First-principles data

We ran RPBE on diffusion of the pair of substitutional Ti and a vacancy on Cu sites along the (211) twin boundary in θ-CuAl2 (remark: not checked against measurements; the defect's lowest form includes an antisite, and might come apart) and found that its E_seg relative to the same defect in bulk CuAl2 (negative = bound) is -0.68 eV.
We ran RPBE+D4 on diffusion of the interstitial O along the coincidence interface of Al-terminated θ-CuAl2(001) with two sheets of graphene (matched at 3:20 surface cells, rotated by 15°, graphene strained by 3.5% and -0.4%) (remark: the same calculation in r2SCAN missed its lab check; an idealized interface; its electronic state is unsure; its dispersion energy is unsure) and found that its E_seg relative to the same defect in bulk CuAl2 (negative = bound) is -0.64 eV.
When diffusion of the pair of substitutional Cl and a vacancy on Al sites along the coincidence interface of Al-terminated θ-CuAl2(001) with O-terminated α-quartz SiO2(0001) (3:5 coincidence cell, rotation angle 15°, SiO2 strained by 3.5% and -0.4%) is calculated with RPBE (remark: the same calculation in r2SCAN missed its lab check; an idealized interface), the E_seg relative to the same defect in bulk CuAl2 (negative = bound) is -3.42 eV.